First-principles data

With DFT-LDA, we obtain for Zn3S2Se [P3m1, No. 156] a theoretical widest gap in the density of states around E_F of 1.385 eV and a theoretical energy gap between occupied and unoccupied states of 1.385 eV.